DFT results

According to r²SCAN, C4LuMo2Sc (space group #164) has a logarithmic mean energy of the phonons that couple in r2SCAN of 25.4 meV, a London penetration depth without defects in r2SCAN of 71 nm, a coherence length without defects in r2SCAN of 5 nm, a spread of the superconducting gap over the Fermi surface in r2SCAN of 30 %, a product of λ and the phonons' mean square energy in r2SCAN of 2132 meV² and a thermodynamic critical field at 0 K of 585 mT.
According to r²SCAN+U, Cu3Hf2LiO6 (space group #193) has a calculated band gap of 2.9 eV.